| Crystal | Space group | Case | Method | Mean density of states in a window of roughly ±0.2 eV centred on EF [states/eV per atom] |
|---|---|---|---|---|
| Ni-Ru compound NiRu | P4/mmm | (101) slab, 10.5 Å film | AM05 | 1.489 |